DFT results

compound & symmetry & case & functional & remark & result & experiment \\
\hline
magnesium copper arsenide MgCuAs & P6$_{3}$mc & (10-10) surface, film thickness 7.1 Å & vdW-DF & - & ionization energy 4.35 eV & - \\
niobium chromium nitride Nb$_{4}$CrN$_{5}$ & I4/m & - & MACE-MPA-0 (machine-learned potential) & - & V/N 10.7 Å^3/atom & - \\
MgMnIn4Se8 & R3m & - & PET-OMat-S (machine-learned potential) & - & G$_{VRH}$ 16.90 GPa; aggregate Young's modulus Y (VRH) 45.53 GPa; C11 83.71 GPa; C12 38.73 GPa; C13 30.77 GPa; C33 80.14 GPa & - \\
Mo-Ag compound Mo$_{7}$Ag & P4/mmm & neutral $\mathrm{C_{i}}$, 32-atom supercell, Mo-rich conditions & SevenNet-0 (machine-learned potential) & - & formation enthalpy 0.07 eV & - \\
copper silver oxide Cu$_{5}$AgO$_{2}$ & Cm & - & MACE-MPA-0 (machine-learned potential) & - & K$_{0}$ 95 GPa & - \\
Mg4ScRh5 & P4/mmm & - & rMS-RPBEl & doubtful & density of electronic states g(E) within roughly 0.2 eV on either side of the Fermi level 0.512 states/eV per atom & - \\
211 MAX phase AlCNb$_{2}$ & - & $\mathrm{As_{Nb}}$, site fraction 1/16 & HSE12s & - & density of electronic states g(E) within roughly 0.4 eV on either side of the Fermi level 0.309 states/eV per atom & - \\
Mo3Ir & Pm-3n & Fe substituting for Ir, 1 in 8 & r2SCAN & - & a 4.960 angstrom; average of the 12 shortest interatomic distances from the doping site 2.734 angstrom; ΔV$_{atom}$/V$_{atom}$ -0.430 % & - \\
Hf-Ti-Mo-Ni compound HfTiMoNi & F-43m & neutral $\mathrm{V_{Mo}}$, 32-atom simulation cell, with respect to the elemental phases & HSE06 & doubtful: it includes the strain energy of another functional's geometry & formation enthalpy 0.73 eV & - \\
yttrium nickel fluoride Y$_{2}$NiF$_{8}$ & C2/m & (110) surface, film thickness 16.5 Å & r²SCAN+rVV10 & - & highest spin moment of any atom 1.751 μ_B & - \\
(100)-oriented tetragonal CePdAl3 surface & - & 10.6 Å film & r2SCAN & - & electron work function 4.09 eV & - \\
D03 Fe3Ga & Fm-3m & Zr substituting for Fe (next to 8 Fe), 1 in 24 & SevenNet-l3i5 (machine-learned potential) & - & energy of substitution 0.23 eV & - \\
Br$_{2}$Cl$_{2}$MgRb$_{2}$(100) & I4/mmm & film thickness 12.5 Å & HSEsol & - & EA 1.71 eV & - \\
yttrium molybdenum nitride YMoN$_{3}$ & Pmc2$_{1}$ & (110) surface, film thickness 12.1 Å & HSE12s & - & ionization energy 6.75 eV & - \\
cubic FeO$_{3}$Sr & - & - & LDA & - & highest spin moment of any atom 2.519 μ_B & ordered moment = 2.7 μB (perovskite, for Fe, 77 K, helical spin structure) \\
AsPSc$_{2}$(11-20) & R-3m & film thickness 9.4 Å & r²SCAN+D3(BJ)+SOC & - & electron work function 4.32 eV & - \\
Ti-Ni-Zn compound Ti$_{4}$NiZn & P4/mmm & (110) surface, film thickness 4.2 Å & PBEsol+DMFT & - & largest lasting magnetic moment of any d shell in the paramagnetic regime 0.428 μ_B; max. d-shell μ$_{inst}$ 1.772 μ_B & - \\
CMoS(010) & Cmc2$_{1}$ & film thickness 20.2 Å & LDA & - & electron work function 5.08 eV & - \\
HfS$_{4}$Se$_{8}$Sn$_{2}$Zr$_{3}$ & Cm & - & r²SCAN+D3(BJ) & - & V/N 24.6 Å^3/atom & - \\
Mn-Al compound MnAl$_{3}$ & I4/mmm & $\mathrm{Zn_{Al}}$ (site 1 of 2), site fraction 1/27 & PBEsol & - & energy of substitution -0.10 eV & - \\
lithium barium gallium phosphide LiBaGaP$_{2}$ & C2/m & (001) surface, film thickness 8.3 Å & r²SCAN+D3(BJ) & - & surface energy σ 0.66 J/m² & - \\
iron cobalt phosphide FeCo$_{6}$P$_{4}$ & P-6m2 & neutral $\mathrm{V_{P}}$ (9-fold site), 33-atom simulation cell, with respect to the elemental phases & r2SCAN & not the ground state; doubtful: it includes the strain energy of another functional's geometry & formation enthalpy 3.71 eV & - \\
Al$_{2}$AsB$_{2}$Ga$_{2}$P$_{5}$ & C2 & - & HSE06 & - & E$_{mix}$ (ref. GaAlBP$_{3}$ and GaAlBAs$_{3}$, both Imm2) 11.30 meV per atom & - \\
CoGe$_{2}$PdSi$_{2}$ & R3m & $\mathrm{In_{Si}}$ (4-fold site), site fraction 1/8 & r2SCAN & - & energy of substitution 0.12 eV & - \\